Calculated properties

r2SCAN meta-GGA gives trigonal BeMg2SiB2C2 (P3m1) (spin-orbit: if heavy) a lowest principal value of ρe-ph at 300 K from r2SCAN with any correction for spin-orbit interaction of 45.25 μΩ cm, a r2SCAN electrical resistivity anisotropy ratio (max/min, including any SOC correction) of 1.95, a phonon-limited resistivity at 77 K from the Ziman formula (r2SCAN, including any spin-orbit correction) of 0.98 μΩ cm, a temperature coefficient of the phonon-limited resistivity at 300 K of 0.621 % per K, a r2SCAN Drude scattering time τ of electrons at 300 K, including any SOC correction of 14.3 fs and a plasma frequency ωp (r²SCAN, with any spin-orbit correction) of 2.52 eV.
r2SCAN meta-GGA predicts that orthorhombic InTi3O (Cmcm) has a lowest principal value of ρe-ph at 300 K from r2SCAN with any correction for spin-orbit interaction of 32.43 μΩ cm.